Calculated properties

Crystal	Symmetry	Case	Functional	Remark	Substitution energy [eV]
GeSb2Te4	R3m	P substituting for Te (next to 3 Sb), 1 in 16	DFT-r2SCAN	-	0.72
TlBi2	P6/mmm, #191	Ag_Tl center, site fraction 1/12	SCAN	doubtful: it includes the strain energy of another functional's geometry	0.64
ordered Cd0.75Hg0.25Se	P3m1, #156	Ga_Cd center (site 1 of 3), site fraction 1/12	PET-MAD-S 1.6 (machine-learned potential)	-	0.28
ordered Si0.5Sn0.5	P3m1, #156	As_Sn center (site 4 of 6), site fraction 1/18	DFT-PBEsol	-	0.39
PtNiSi2	Pmc21, #26	Pd_Ni center, site fraction 1/8	MACE-MPA-0 (machine-learned potential)	-	-0.05
Sn3Ge4SeTe6	Cm, #8	Al_Ge center (site 1 of 4), site fraction 1/12	rev-vdW-DF2	doubtful: it includes the strain energy of another functional's geometry	0.06
NaInSe2	R-3m, #166	As_Se center, site fraction 1/14	PBE+D3	doubtful: it includes the strain energy of another functional's geometry	2.17
Mo4S4SeTe3	P3m1	Br substituting for Te (site 3 of 3), 1 in 9	DFT (LDA)	doubtful: it includes the strain energy of another functional's geometry	-0.01